crystal & symmetry & case & method & cell length a [Å] & lattice parameter c [Å] & mean dopant-site bond length (CN = 4) [Å] & atomic volume change ΔΩ/Ω$_{0}$ [%] \\
\hline
DyBi$_{2}$O$_{4}$Cl & P4/mmm & Zn$_{\mathrm{Bi}}$, 1/8 substitution & PBE & 3.880 & 9.040 & 2.036 & -1.809 \\